SrLaGa4 (I-4m2) / rMS-RPBEl / volume 25 Å³/atom
Mg3CdSTe3 (R3m) / HSE (remark: without LO-TO splitting) / top optical phonon 295 cm-1
Cu2ZnGeSeSTe2 (Cm), on the lattice of Cu2ZnSiSeSTe2 / MACE-MPA-0 (machine-learned potential) (remark: without LO-TO splitting) / top optical phonon 292 cm-1
Cd3BiClI2 (Pm) / HSE12s / theoretical band gap 0.6 eV
NbAu4 (I4/m), -0.8% uniaxial strain along [001] / WC / density of states within about 0.2 eV of the Fermi level 0.945 states/eV per atom
Ti3NbC2N2 (Cmmm) / r²SCAN / electron-phonon coupling constant λ 0.715 / electrons' mean free path at 300 K 3.957 nm
Li2SnGeSe3S (Cm) / HSE / density 4.082 g/cm³ / mean distance to the nearest neighbour 2.398 Å / lattice constant a 8.475 Å / lattice constant b 9.584 Å / lattice constant c 6.094 Å / β of the conventional cell 128.8 °
Al2PSb (Pmc21) / PET-OMat-S (machine-learned potential) / volume 25 Å³/atom